First-principles data

1. YSH in P63/mmc, +2% biaxial strain in the (11-20) plane, other dimensions held: PET-OMat-S (machine-learned potential) (remark: without LO-TO splitting) highest optical phonon frequency at Γ 1121 cm-1
2. hexagonal InSnSb in #186: PET-OMAD-S (machine-learned potential) bulk modulus B 36 GPa